DFT results

Compound; Space group; Case; Method; Surface formation energy [J/m2]
CoVO4; C2/m; (001) surface, 5.9 Å film; r²SCAN; 0.7
HgZn2Te3; Imm2, orthorhombic; (010) surface plane, 6.6 Å thick film; MACE-MPA-0 (machine-learned potential); 0.2